Simulation summary

ZrHf2TiO8 (space group Pm, #6) was studied in DFT (PBE), where its energy relative to the composition-weighted average of ZrTi3O8 and ZrHf3O8 in their Pm forms equals 5.256 meV per atom.
TaWSi4 (space group Cmmm, #65) was studied in DFT (PBEsol), where its density of electronic states g(E) within roughly 0.2 eV on either side of the Fermi level equals 0.238 states/eV per atom.